First-principles data

When the product complex of the gas-phase ligand exchange Ti(N(CH3)2)2Cl2 + Al(CH3)3 → Ti(N(CH3)2)(CH3)Cl2 + Al(N(CH3)2)(CH3)2 (S = 0) is calculated with ωB97X-D3(BJ), the Ti–N separation for the bond that undergoes scission in the reaction is 2.12 Å, the Ti-N Mayer bond order (bond broken by the reaction) is 0.61, the Al–C separation for the bond that undergoes scission in the reaction is 3.83 Å, the Al-C Mayer bond order (bond broken by the reaction) is 0.00, the titanium–carbon distance for the bond that the reaction forms is 2.02 Å and the Ti–C Mayer BO (bond made in the reaction) is 1.28.
We ran ωB97X-D3(BJ) on the gas-phase ligand exchange Ti(CH3)2Cp2 + SiH3N(CH3)2 → Ti(N(CH3)2)(CH3)Cp2 + SiH3CH3 and found that its Ti-N distance (new bond, first product) is 1.95 Å, its Mayer bond order (MBO) of the newly formed Ti–N bond in the first product is 1.01, its net atomic charge of Ti in the first product by Hirshfeld partitioning is 0.35 e, its length of the newly formed Si–C bond in the second product is 1.87 Å, its Mayer bond order of the second product's new silicon–carbon bond is 1.10 and its Hirshfeld charge of the silicon atom in the second product is 0.31 e.